crystal  system  method  remark  result
H interstitial in an a-HfO2/a-SiO2 stack sandwiched between TiN(001) electrodes, with an excess of 1.7 O atoms per nm²  8.5 Å from the electrode's outer plane at interface 1 (with the amorphous HfO2) and 3.7 Å from the boundary between the oxides, in the amorphous HfO2, 8.6×10¹³ per cm²  LAK  one site in one model; includes a wider rearrangement of the stack; a lone defect's would differ; only one void was searched; not checked against measurements  formation energy with E_F at the electrode Fermi level, relative to H2 molecules -0.48 eV
Cl substituting for O in amorphous Al2O3 sandwiched between Ru(0001) electrodes  interface 1, a-Al2O3 side, 8.4 Å from the electrode's surface plane, site bonded to 3 Al, 10.5×10¹³ /cm²  r²SCAN  one site in one model; includes another atom's leaving its site; includes a wider rearrangement of the stack; a lone defect's would differ; not checked against measurements  formation energy at the metal gate Fermi level, chemical potentials from Cl2 and O2 molecules 1.23 eV